First-principles data

At the r2SCAN meta-GGA level, a Nb dopant on a Ti site in TiAl7 (space group C2/m, no. 12) (sublattice concentration 1/9) shows an energy of substitution of 0.11 eV. At the vdW-DF-cx level, a Co dopant on an Ir site in Sc2Ir (space group Fd-3m, no. 227) (sublattice concentration 1/8) (remark: doubtful: it includes the strain energy of another functional's geometry) shows an energy of substitution of 1.59 eV. According to r2SCAN meta-GGA, a W dopant on a vanadium site in Hf2Nb2VC5 (space group R3m, no. 160) (sublattice concentration 1/4) has an energy of substitution of 0.71 eV. According to DFT (PBEsol), a N dopant on a P site (site 3 of 5) in In6Al2P5As3 (space group P1, no. 1) (sublattice concentration 1/10) has an energy of substitution of 1.05 eV.